Computed values

Q: What does SCAN give for HgGa4P4Te [R3m]?
A: The calculated energy gap is 0.00 eV.

Q: What does hybrid DFT (HSE06) give for Mo3Te4 [R-3] (+2% uniaxial strain along [0001], other dimensions held)?
A: The strain-induced change in total energy is 1.366 meV/atom and the uniaxial tensile stress (negative in compression) is 0.929 GPa.

Task: estimate the r2SCAN+D3(BJ) result for C3H5N3O8 [Cmc21] (-1% biaxial strain in the (001) plane) (remark: doubtful).
Answer: conduction-band effective mass 6.49 m_e

Q: What does MACE-MPA-0 (machine-learned potential) give for YRhZn4 [F-43m] (remark: without LO-TO splitting)?
A: The highest phonon wavenumber at q = 0 (without LO–TO splitting) is 271 1/cm.

Q: What does TPSS give for MoIr2 [P6/mmm] (remark: doubtful: it includes the strain energy of another functional's geometry)?
A: The E_form is -0.07 eV/atom.

Task: estimate the MACE-MPA-0 (machine-learned potential) result for Zr3C2 [P4/mbm] (remark: without LO-TO splitting).
Answer: highest phonon wavenumber at q = 0 (without LO–TO splitting) 488 1/cm

Task: estimate the hybrid DFT (HSE06) result for CdSn2Te3 [I4/mmm].
Answer: calculated energy gap 0.00 eV

Task: estimate the DFT-PBEsol result for Ti4Co2AgIn4 [P2/m] (-2.4% biaxial strain in the (001) plane).
Answer: strain-induced change in total energy 12.83 meV/atom and average in-plane stress (tensile positive) -5.001 GPa

Task: estimate the DFT-PBEsol result for RuWPtAl [F-43m].
Answer: density ρ 14.43 g/cm^3, average nearest-neighbor distance 2.666 Å, cell length a 6.157 Å and mean W-site bond distance (CN = 8) 2.666 Å

Task: estimate the DFT-PBEsol result for Ta2C [I4/mcm].
Answer: E_form -0.20 eV/atom
In experiments on Ta2C (α, hexagonal, P-3m1), the formation enthalpy is -197.6 kJ/mol (298 K).

Task: estimate the r2SCAN+rVV10 result for Sn2ZnO2Cl2 [C2/m].
Answer: cell length a 11.73 Å, b-axis lattice constant 3.563 Å, cell parameter along the c axis 7.815 Å, density ρ 4.987 g/cm^3, average nearest-neighbor distance 2.206 Å and conventional unit-cell parameter β 124.2 deg

Task: estimate the MACE-MPA-0 (machine-learned potential) result for Y3CoTe [P2_1/m].
Answer: VRH shear modulus G 25.72 GPa, aggregate Young's modulus Y (VRH) 67.13 GPa, Poisson's ratio (Hill) 0.305, isotropic aggregate V_P 3.983 km s⁻¹, polycrystalline transverse sound velocity 2.110 km s⁻¹ and Θ_D (elastic) 236.8 K